Calculated properties

compound; symmetry; functional; result
MnPdCu2; Pmmn; r2SCAN; formation energy per atom -0.2 eV atom⁻¹
RaBAsO5; P3_121; r2SCAN; "energy above hull (E_hull) 0.0 meV per atom; cohesive energy per atom 5.45 eV atom⁻¹; crystal density 5.62 g cm⁻³; heat of formation with spin-orbit effects included -2.357 eV atom⁻¹"
Sr2PdCu4Si3; P-4m2; r2SCAN; "average Bader charge of Sr 1.37 e; average Bader charge of Pd -0.55 e; average Bader charge of Cu -0.29 e; average Bader charge of Si -0.35 e"
Sc2V2O7; Fd-3m; r²SCAN+U shifted to the HSE06 gap; "α_direct at λ = 589 nm 0.00 per μm; limiting efficiency of a 0.5-micrometre-thick solar cell based on the direct absorption spectrum 6.1 %"
LiNi4Al3; P4/mmm; r2SCAN; "Ni–Al nearest-neighbor distance 2.43 angstrom; Li–Ni nearest-neighbor distance 2.46 angstrom"
Ba4SrAl6; P-6m2; r2SCAN; "Vzz(Sr) -1.74 ×10²¹ V/m²; Sr quadrupolar asymmetry parameter ηQ 0.00; Sr quadrupolar coupling magnitude 12.9 MHz; highest-frequency Sr NQR line 2.14 MHz"
AgPS3; P42/mnm; r²SCAN+rVV10; K0 21 GPa
Tl2HfBr5Cl; I4mm; r²SCAN+rVV10; "electron effective mass in the ab plane 1.0 m₀; effective electron mass in the c direction 5.2 m₀"